First-principles data

Calculations on Ta substituting for Ti in HfTiSi4 [P2/c] (1 in 4) with rVV10 (remark: doubtful: it includes the strain energy of another functional's geometry) yield a substitutional energy of 0.12 eV.
With DFT (LDA), we obtain for Bi2Sb2S3TeSe2 [Cm] a volume of 25.8 Å³/atom.